DFT results

r2SCAN meta-GGA run on Mg3SSeTe (space group P3m1), (11-20) surface, 6.4 Å film (remark: doubtful: it includes the strain energy of another functional's geometry) finished: surface formation energy = 0.48 J/m2